DFT results

Compound, Space group, Case, Functional, Result, experiment
FeS, P63/mmc, on the lattice of VS, vdW-DF2, "near-Fermi-level density of states (DOS, window half-width ≈ 0.2 eV) 1.222 states/eV per atom; Fermi-surface average of v_F 2.526 10⁵ m/s; near-E_F spin polarization -19.96 %; maximum spin magnetic moment on a single atom 2.310 μ_B", "unstrained FeS (NiAs type, P63/mmc): ordered moment 4 μB (for Fe)"
B3P2As, "Pmm2, no. 25", at 16 GPa, DFT-PBEsol, longest B bond length in the first coordination shell 2.001 Å; volume change -8.160 %, -
Y2In3GaN6, "P4mm, no. 99", at 5 GPa, DFT (LDA), "near-Fermi-level density of states (DOS, window half-width ≈ 0.4 eV) 0.208 states/eV per atom", -
BaSbH, "P1, no. 1", -, DFT-r2SCAN, harmonic mean of the directional hole effective masses 0.566 m₀, -